Calculations on interstitial Cl in 3C-SiC in F-43m (charge +1) with r2SCAN + T-matrix (remark: not checked against measurements; the defect's scattering is probably a little low; a charged defect's resonance can depend on the cell's size) yield a lowest resonant phonon-scattering frequency, sharp or broad, from the scattering phase shifts of 4.6 THz.
Calculations on a F interstitial defect in cubic boron arsenide in F-43m, no. 216 (net charge +1 e) with r2SCAN + T-matrix (remark: not checked against measurements; rough, as an atom is too loosely held to be harmonic; its structure depends on the supercell's size) yield a lowest resonant phonon-scattering frequency, sharp or broad, from the scattering phase shifts of 0.57 THz.
Calculations on a Sb-for-Si substitution in β-silicon nitride (net charge +1 e) with HSE06 (partly with r2SCAN force constants) + T-matrix (remark: not checked against measurements; the defect's scattering is probably a little low; a charged defect's resonance can depend on the cell's size; this method makes the pure crystal's conductivity far too high) yield a lowest resonant phonon-scattering frequency, sharp or broad, from the scattering phase shifts of 4.4 THz.
Calculations on Rh on Ge's site in zinc-blende GeSi in F-43m (ordered model, neutral, 1 unpaired electron) with r2SCAN + T-matrix (remark: not checked against measurements; leaves out scattering by the defect's spin or reorientation; rough, as its electronic state depends on the k-points; the real, disordered material conducts heat much less well) yield a lowest resonant phonon-scattering frequency, sharp or broad, from the scattering phase shifts of 1.6 THz.